Relaxed structures from a DFT study of interstitial Fe in InAlP2 (P-4m2)

They can include metastable forms and reference structures, such as a clean host or a free molecule. Learned potentials proposed many of the starting structures, and made any amorphous part.

A periodic cell (Al12FeIn12P24, charge -2), relaxed in DD-RSH-CAM with forces of up to 0.22 eV/Å left:
49
Lattice="-4.0164 -8.0328 -5.6938 4.0164 -8.0328 5.6938 -8.0328 4.0164 5.6938" pbc="T T T"
Fe -4.015 -7.975 -2.86
Al -2.032 -6.039 -2.861
Al -2.054 -10.002 -2.839
Al -6 -6.037 -2.847
P -2.018 -12.025 -1.56
P -6.02 -4.024 -1.561
P -2.029 -4.032 -1.569
P -6.043 -8.02 -1.53
P -1.949 -8.013 -1.528
In -3.996 -8.033 0.018
In -8.017 -4.018 0
In -4.02 -4.03 0.002
P -0.02 -14.045 1.499
P -0.032 -2.048 1.535
P 0.005 -10.06 1.568
P -4.011 -10.05 1.555
P -8.06 -6.018 1.561
P -4.019 -6.025 1.565
P 0 -5.998 1.56
P -8.038 -2.017 1.555
P -4.002 -2.014 1.554
Al -6.018 -10.049 2.847
Al -6.04 -6.013 2.835
Al -2.01 -6.024 2.85
Al -6.016 -2.023 2.826
Al -2.01 -10.049 2.853
Al 1.999 -6.005 2.861
Al -2.001 -2 2.867
P -6.008 -12.059 4.131
P -6.01 -8.028 4.116
P -2.008 -8.036 4.136
P 1.993 -8.034 4.109
P -6.021 -4.016 4.137
P -1.993 -4.02 4.139
P -6.014 -0.014 4.119
In -8.03 -0.019 5.642
In -8.016 -8 5.66
In -4.018 -8.04 5.699
In 0.011 -8.039 5.695
In -7.985 -4.021 5.746
In -4 -4.018 5.689
In 0.005 -4.029 5.7
In -4.048 -0.015 5.722
P 0.012 -6.035 7.249
P -4.013 -6.026 7.253
P -4.021 -2.021 7.266
Al -6.018 -6.039 8.546
Al -1.996 -6.029 8.533
In -4.024 -4.036 11.335

A periodic cell (Al12FeIn12P24, charge -2, net moment 2 μB), relaxed in DD-RSH-CAM with forces of up to 0.11 eV/Å left:
49
Lattice="-4.0164 -8.0328 -5.6938 4.0164 -8.0328 5.6938 -8.0328 4.0164 5.6938" pbc="T T T"
Al -6.046 -6.007 -2.859
Al -1.999 -10.027 -2.824
Fe -3.985 -7.982 -2.84
P -2.012 -12.044 -1.563
P -2.067 -4.071 -1.61
P -6.043 -4.026 -1.559
P -1.914 -8.054 -1.479
P -6.049 -8.034 -1.527
In -3.999 -12.038 0.008
In -8.048 -4.027 0.004
In -4.03 -4.029 -0.015
In -3.988 -7.998 0.091
P -0.013 -14.039 1.476
P 0.019 -2.06 1.516
P -3.979 -2.024 1.547
P -0.02 -10.052 1.569
P -4.016 -10.045 1.575
P -8.033 -6.009 1.587
P -4.01 -5.989 1.602
P 0.001 -5.957 1.575
P -8.022 -2.025 1.561
Al -6.029 -10.052 2.846
Al 1.99 -10.084 2.834
Al -10.044 -2.06 2.837
Al -6 -2.03 2.825
Al -2.018 -10.049 2.866
Al -6.032 -6.01 2.868
Al -1.999 -6.002 2.873
Al 2.002 -6.013 2.853
Al -1.979 -1.998 2.852
P -6.017 -12.077 4.105
P 1.965 -8.06 4.078
P -6.005 -8.037 4.124
P -2.01 -8.032 4.137
P -6.018 -0.031 4.091
P -6.009 -4.01 4.155
P -1.982 -3.998 4.155
In -8.029 -7.954 5.641
In -8.072 -0.045 5.581
In 0.007 -8.053 5.696
In -4.011 -8.05 5.702
In -3.994 -4.002 5.697
In -4.079 0.022 5.722
In -7.944 -3.977 5.789
P -4.034 -6.027 7.235
P -0.009 -6.033 7.228
P -4.023 -2.004 7.262
Al -2.017 -6.048 8.514
In -4.046 -4.046 11.278
